First-principles data

CrIrO4 (Cmmm) by r²SCAN+U -> R(450 nm) 19 %, R(550 nm) 17 %, R(633 nm) 25 %, R(650 nm) 25 %
Ta2ZnC (P63/mmc) by r2SCAN -> R(450 nm) 41 %, R(550 nm) 51 %, R(633 nm) 53 %, R(650 nm) 53 %
Sr2PdCu3Sb4 (P-4m2) by r2SCAN -> R(450 nm) 43 %, R(550 nm) 36 %, R(633 nm) 38 %, R(650 nm) 40 %
Ti6Ga2C (Fm-3m) by r2SCAN -> R(450 nm) 56 %, R(550 nm) 48 %, R(633 nm) 52 %, R(650 nm) 53 %
ZrTaMo2 (Imm2) by r2SCAN -> R(450 nm) 55 %, R(550 nm) 57 %, R(633 nm) 60 %, R(650 nm) 60 %
KCePdSe3 (P21/m) by r²SCAN+rVV10 -> R(450 nm) 24 %, R(550 nm) 26 %, R(633 nm) 27 %, R(650 nm) 27 %
Ba2AgBiO6 (Fm-3m) by r2SCAN -> R(450 nm) 37 %, R(550 nm) 34 %, R(633 nm) 37 %, R(650 nm) 38 %
Sr3Au4P2 (C2/m) by r2SCAN -> R(450 nm) 43 %, R(550 nm) 47 %, R(633 nm) 42 %, R(650 nm) 40 %
EuRh2P2 (I4/mmm) by r2SCAN -> R(450 nm) 47 %, R(550 nm) 49 %, R(633 nm) 52 %, R(650 nm) 52 %
BaAgGa2 (R-3m) by r2SCAN -> R(450 nm) 40 %, R(550 nm) 43 %, R(633 nm) 48 %, R(650 nm) 48 %
Mg3Rh2PtZn3 (P-62m) by r2SCAN -> R(450 nm) 48 %, R(550 nm) 52 %, R(633 nm) 56 %, R(650 nm) 57 %
La2Rh4IrB4 (Fmmm) by r2SCAN -> R(450 nm) 43 %, R(550 nm) 51 %, R(633 nm) 54 %, R(650 nm) 56 %
YMg6Hf (Cmmm) by r2SCAN -> R(450 nm) 55 %, R(550 nm) 56 %, R(633 nm) 59 %, R(650 nm) 59 %
Hf2Zr2N3 (C2/m) by r2SCAN -> R(450 nm) 53 %, R(550 nm) 61 %, R(633 nm) 60 %, R(650 nm) 59 %
Cs2PdAt6 (Fm-3m) by r²SCAN+rVV10 -> R(450 nm) 19 %, R(550 nm) 5 %, R(633 nm) 22 %, R(650 nm) 29 %
LaYSi (I4/mmm) by r2SCAN -> R(450 nm) 42 %, R(550 nm) 48 %, R(633 nm) 52 %, R(650 nm) 52 %